formula; space group; case; theory; remark; A(¹¹⁵In) principal value (smallest in magnitude) [MHz]; A(¹¹⁵In) principal value (second largest in magnitude) [MHz]; largest-magnitude principal value of the ¹¹⁵In hyperfine tensor [MHz]
bixbyite diindium trioxide; Ia-3; bromine-for-oxygen substitution (BrO), charge +2, spin 1/2, about C1 symmetry, nucleus: In with 6 O at 2.13 to 2.28 Å, 2.28 Å from the atom with the most spin; hybrid DFT (HSE06); the isotropic part lacks core polarization; -54.8; -56.1; -61.2